Calculated properties

compound, symmetry, case, theory, remark, result
clean In0.5Ga0.5As(110) surface, -, "Ru atom (bonded to 4 O, and to As of the surface) of intact adsorbed RuO4, coverage 0.69 × 10¹⁴ cm⁻²", r2SCAN on r2SCAN+rVV10 geometries, the alloy is an ordered stand-in; a bond of the surface opens, Bader charge of Ru (ground state) 1.55 e
beta-Si3N4 (10-10) (clean surface), -, "Ru atom (bonded to 10 C, and to Si of the surface) of intact adsorbed RuCp2, coverage 0.76 × 10¹⁴ cm⁻²", r2SCAN on r2SCAN+rVV10 geometries, "less sure, as electrons probably drifted into a level that the hole pulls down", "Bader charge of Ru (with the core hole, counting its charge) 0.21 e; adsorbate's gain of Bader electrons with the core hole (which overstates the charge transfer) 0.35"
an extra Ru atom in amorphous La2Hf2O7, -, "charge 0, mean over cells", r2SCAN meta-GGA, a learned potential made the glass, Bader charge of Ru (at the transition state of migration) 0.26 e; net spin moment (at the transition state of migration) 0.0 μB; distance from Ru to its nearest atom (at the transition state of migration) 2.04 Å; strain energy of the glass (at the transition state of migration) 1.48 eV
Ru atom inserted into amorphous TeO2, -, "net charge +3, mean of per-cell minimum-energy sites", r2SCAN meta-GGA, a learned potential made the glass, Bader charge of Ru 1.51 e; net spin moment 1 μB
TiSi, Pnma, interstitial Ru, r2SCAN meta-GGA, -, Bader charge of Ru -1.49 e; magnetic moment of Ru 0 μB; relaxation volume 22.8 Å³; shortest Ru-Si distance 2.32 Å; shortest Ru-Ti distance 2.35 Å
pristine W(110), -, "Ru atom (bonded to 6 C, and to 4 W of the surface) of intact adsorbed Ru(EtCp)2, coverage 0.88 × 10¹⁴ cm⁻²", r2SCAN on r2SCAN+rVV10 geometries, "partly dissociated, with a bond stretched by over 18%", "Bader charge of Ru (ground state) -0.05 e; Bader charge of Ru (with the core hole, counting its charge) -0.30 e; adsorbate's gain of Bader electrons with the core hole (which overstates the charge transfer) 1.07"
an extra Ru atom in amorphous Sc2O3, -, "charge 0, mean over cells' lowest sites", r2SCAN meta-GGA, a learned potential made the glass, Bader charge of Ru 0.27 e; net spin moment 0.0 μB
α-cristobalite SiO2(101) with 4.9 single silanols per nm², -, "Ru atom (in HORu; bonded to O, and to 2 O of the surface) of the adsorbed product of the step O-Ru(EtCp)* + H2O + H2O → O-Ru(OH)* + EtCpH + H2O (earlier: Ru(EtCp)(dmpd) binds at O-H and loses dmpd as Hdmpd; dmpd = 2,4-dimethylpentadienyl), coverage 0.61 per nm²", r2SCAN on r2SCAN+rVV10 geometries, "the product may have lower forms; less sure, as electrons probably drifted into a level that the hole pulls down", "Bader charge of Ru (with the core hole, counting its charge) 1.18 e; local spin moment of Ru (with the core hole) 2.48 μB; adsorbate's gain of Bader electrons with the core hole (which overstates the charge transfer) 0.69"
TiN, "Fm-3m, #225", "decohesion at a (100) layer of ruthenium atoms substituting for titanium, 2.79 Ru/nm² (1 per 4 in-plane primitive cells), charge-neutral cell, cleavage between planes 2.12 Å apart, Ti and N outermost on both faces, Ru in the intact crystal before cleaving", r2SCAN meta-GGA, -, Bader charge of Ru 0.99 e; shortest Ru-N distance 2.153 Å; expansion normal to the sheet 0.03 Å
0.25 ML O(hcp)/Ru(0001)-(2×2), -, "surface Ru atom (bonded to H and 9 Ru, and to Si of the adsorbate; 1.1 Å below the adsorbate-free surface's top heavy atom) beside reacted SiH2(NHtBu)2 (split into C8H20N2Si (on O and Ru) and 2 × H (on Ru)), coverage 0.57 × 10¹⁴ cm⁻²", r2SCAN on r2SCAN+rVV10 geometries, other products may be lower, "Bader charge of Ru (ground state) -0.18 e; Bader charge of Ru (with the core hole, counting its charge) -0.46 e"
"Si0.5Ge0.5(100) surface with OH bound to the Si atom and H to the Ge atom of each dimer, on alternating sides of the row", -, "Ru atom (in O3Ru; bonded to 3 O, and to Ge of the surface) of reacted RuO4 (split into O2Ru (on Ge and Si), O (on Si) and O (on Ge and Si)), coverage 0.82 × 10¹⁴ cm⁻²", r2SCAN on r2SCAN+rVV10 geometries, "one random arrangement of the alloy; other products may be lower; less sure, as electrons probably drifted into a level that the hole pulls down", "Bader charge of Ru (with the core hole, counting its charge) 0.77 e; adsorbate's gain of Bader electrons with the core hole (which overstates the charge transfer) 0.87"
interstitial Ru in amorphous SiOCN containing 11% H, -, "in charge state 0, mean value across supercells", r2SCAN meta-GGA, the glass is a bond-switching model; a saddle is unconfirmed, Bader charge of Ru (at the transition state of migration) 0.17 e; strain energy of the glass (at the transition state of migration) 2.40 eV